First-principles data

1. corundum divanadium trioxide, F atom occupying an O lattice site (F_O), substitution level 1/24: DFT (PBEsol) density of states within about 0.4 eV of the Fermi level 0.535 states/eV per atom, spin polarisation near the Fermi level 22.23 %, net spin moment of the cell 17.8 μB, largest spin moment on one atom 0.970 μB
2. TaNbC [P3m1], neutral Ta interstitial (Ta_i), supercell of 27 atoms: DFT (PBEsol) density of states within about 0.4 eV of the Fermi level 0.393 states/eV per atom
3. Nb4C2PS [P-6m2], O atom occupying a C lattice site (O_C), +2.4% biaxial strain in the (0001) plane, 1/8 doping: DFT (PBE) density of states within about 0.4 eV of the Fermi level 0.438 states/eV per atom
4. Ga2NAs [Cm]: r2SCAN+rVV10 density of states within about 0.4 eV of the Fermi level 0.048 states/eV per atom
5. Hf2NbTi3C6 [C2/m], neutral C vacancy (V_C) (next to 2 Hf, 1 Nb and 3 Ti), supercell of 24 atoms: DFT (PBE) density of states within about 0.4 eV of the Fermi level 0.264 states/eV per atom
6. Zr3WTiC5 [R3m]: DFT (r2SCAN) density of states within about 0.4 eV of the Fermi level 0.220 states/eV per atom
7. Sn3Hf3S6Te4Se2 [P3]: PBE+rVV10L density of states within about 0.4 eV of the Fermi level 0.198 states/eV per atom
8. Ta3Al5 [P4/mmm]: DFT (PBE) density of states within about 0.4 eV of the Fermi level 0.436 states/eV per atom